First-principles data

tetragonal HfZr2Ru3 (P4/mmm), uniaxial strain ∥ [001]: -3% by MACE-MPA-0 (machine-learned potential) => volume per atom 17.2 Å³/atom
γ-CsPbI3, +1% equibiaxial strain in (001), other strain components zero by MACE-MPA-0 (machine-learned potential) => ΔE vs. the undeformed cell 0.685 meV/atom, ⟨σ_∥⟩ (tension positive) 0.216 GPa
HfGe3S2Se6 (Pm) by LDA => volume per atom 21.7 Å³/atom
AgNi2Ga (P4/mmm) by optB88-vdW => volume per atom 13.4 Å³/atom
Zr4TiAg (P4/mmm) by PBEsol => elastic stiffness constant C33 141.2 GPa, elastic stiffness constant C44 54.57 GPa, direction-averaged ω_p 3.422 eV, free-carrier plasma energy in the ab plane 3.757 eV, bare c-axis plasma frequency ω_p,c 2.625 eV, ρ × λ (directional average) 13.48 10⁻¹⁶ Ω m²
orthorhombic TaPt (Amm2) by r²SCAN => mean density of states in a window of roughly ±0.2 eV centred on E_F 0.739 states/eV per atom
γ-MgH2, initial space group Pca2_1 by LDA => ΔE_f -0.30 eV atom⁻¹; vs experiment: MgH2 (rutile type, P42/mnm): formation enthalpy -74.5 kJ/mol (298 K)
tetragonal Ca2AuCu (P4/mmm) by r2SCAN+SOC => ΔE_f -0.41 eV atom⁻¹
triclinic CsVOBrCl3 (P1) by r²SCAN => unit-cell edge length a 5.426 Å, lattice parameter b 6.295 Å, cell length c 7.040 Å, crystal density 3.148 g/cm³, average nearest-neighbor distance 2.272 Å, shortest center-to-vertex distance in the Cl coordination polyhedron 2.252 Å
orthorhombic MgSn3Se4 (Cmmm) by MS2 (remark: doubtful: it includes the strain energy of another functional's geometry) => ΔE_f -0.60 eV atom⁻¹
tetragonal YC2, +2% equibiaxial strain in (001), other strain components zero by HSE06 (remark: without LO-TO splitting) => top zone-centre optical mode 1722 cm⁻¹
tetragonal VCrNi8 (P4/m) by PBEsol => volume per atom 10.6 Å³/atom
monoclinic TaAu5 (C2/m), P = 9 GPa by HSE06 => volume per atom 16.7 Å³/atom
Al3GaC2O2 (Fmm2), +1.6% uniaxial strain along [010] by LDA => computed bandgap energy 1.06 eV
cubic Ba2AuP (Fm-3m), (111)-plane biaxial strain: -1.5% by PBEsol (remark: doubtful) => average ε_∞ 20.43, long-wavelength refractive index n_∞ averaged over polarisation directions 4.520
rhombohedral CdZn3Se3Te (R3m) by HISS => computed bandgap energy 2.17 eV